TlInSe2O6F2 (Pm) was studied in HSEsol+SOC, where its computed bandgap energy equals 3.26 eV.